Computed values

ZrRu<sub>2</sub>Si<sub>2</sub> (I4/mmm, No. 139) by PET-OMat-S (machine-learned potential) → heat of formation -0.77 eV/atom
Mg2Zn3S2Te3 (R3m) by LDA → heat of formation -0.67 eV/atom
Ag2In4Ni2BiSb3 (C2) by HSE06 → heat of formation 0.05 eV/atom
Al5P2As2N (R3m) by r²SCAN → heat of formation -0.62 eV/atom
Na3Ta2BiO9 (P-3m1) by HSE06 → heat of formation -2.13 eV/atom
PbSn3Te2Se2 (Cmmm) by LDA → heat of formation -0.31 eV/atom
AgAlGeS<sub>4</sub> (I-4, No. 82) by TM → heat of formation -0.61 eV/atom
Ca<sub>2</sub>AlTaO<sub>6</sub> (Fm-3m, No. 225) by HSE06 → heat of formation -3.13 eV/atom